{"compound": "SrSc2TiS6", "space_group": "C2/c", "method": "r2SCAN", "formation energy [eV per atom]": -2.06}
{"compound": "Mn2Te2Se", "space_group": "C2/m", "method": "HSE06+D3", "density [g/cm³]": 6.35}
{"compound": "Cu2Mn(PO4)2", "space_group": "P1", "method": "r2SCAN+U", "bulk modulus [GPa]": 104}
{"compound": "MoMn2", "space_group": "P63/mmc", "system": "j: 1.0, double counting: fixed, bands: r2scan, kelvin: 600", "method": "r2SCAN+DMFT at 600 K with J = 1 eV and a fixed double counting", "magnetic ions' share of the states at the poorer edge of the gap by DMFT, taken as 0 if there is no gap or a wide band sets it [%]": 0.00}